Calculated properties

[DFT (r2SCAN)] WMo10 [#12]: density of electronic states g(E) within roughly 0.4 eV on either side of the Fermi level = 0.589 states/eV per atom
[DFT (r2SCAN)] Fe4Co [#164], Ni incorporated on the Fe sublattice (Ni_{Fe}) (site 3 of 4), 12.5% Ni: density of electronic states g(E) within roughly 0.4 eV on either side of the Fermi level = 0.970 states/eV per atom, spin polarization ratio near the Fermi energy = -72.86 %, total magnetic moment per cell = 23.89 μB, largest local magnetic moment (spin contribution) = 2.879 μB